r2SCAN meta-GGA predicts that Ga(Hg) (site 1 of 2) in Cd3Hg2Zn2S7 [Cm] (substituted fraction x = 1/6) has an energy of substitution of -0.81 eV.